First-principles data

Compound  Symmetry  System  Theory  Remark  Result  measured
WMoNi2  No. 25  (100) in-plane biaxial strain of +0.8%  DFT-PBEsol  doubtful  mean Fermi velocity 3.250 10⁵ m/s  -
In3Al3N4As2  P3m1  +1.5% biaxial strain in the (0001) plane  DFT-PBEsol  -  density of states within about 0.4 eV of the Fermi level 0.066 states/eV per atom; energy relative to the unstrained cell 4.124 meV/atom; mean in-plane stress, positive in tension 2.652 GPa  -
HgBe3S4  No. 156  -  DFT (LDA)  -  hole mass (harmonic mean over directions) 0.625 m_e  -
Fe2Co3Pt  No. 65  (100) in-plane biaxial strain of +1.6%  DFT-PBEsol  -  density of states within about 0.2 eV of the Fermi level 0.900 states/eV per atom; spin polarisation near the Fermi level -65.80 %; largest spin moment on one atom 2.749 μB; mean in-plane stress, positive in tension 6.480 GPa  -
spherocobaltite (cobalt carbonate)  -  lattice parameters set to MnCO3 values  B3LYP  -  calculated smallest direct gap 4.643 eV; largest spin moment on one atom 2.677 μB  -
maricite-type sodium manganese phosphate  -  ε_biax = -1.5% in the (100) plane, all other strains zero  DFT-PBEsol  not the ground state  electron effective mass 1.27 m_e  -
PtAg3  No. 221  (001) in-plane biaxial strain of +0.75%  SevenNet-l3i5 (machine-learned potential)  -  lowest optical phonon at the zone centre (negative if imaginary) 108.6 cm⁻¹  -
Sr3Mn2O8  No. 166  -  LAK  -  magnetic moment 0.31 μB/atom  -
NbSiC2  No. 186  pressurized to 6 GPa  DFT-PBEsol  -  density of states at the Fermi level 0.444 states/eV per atom  -
WMo3O12  Pm  -  HSE06@PBE  -  calculated band gap 2.92 eV  -
Mn2NiO3  No. 164  -  DFT-PBE  -  lattice constant a 3.121 Å; lattice constant c 7.292 Å; density 5.847 g/cm³; mean distance to the nearest neighbour 2.166 Å  -
Sb (antimony)  No. 225  -  PBEsol+SOC  -  calculated band gap 0.00 eV  Sb (amorphous): band gap 0.1 eV
Pb2SbCl  No. 123  -  PET-MAD-S 1.6 (machine-learned potential)  -  formation energy -0.40 eV/atom  -
Na2TaNbO6  R-3  -  MACE-MPA-0 (machine-learned potential)  without LO-TO splitting  highest zone-center phonon 908 cm-1  -
MnS2 (manganese disulfide)  -  isolated sheet  revPBE  not the ground state  calculated band gap 0.00 eV  -
Sn4SSe3  Pmmm  -  DFT-r2SCAN  -  formation energy -0.40 eV/atom  -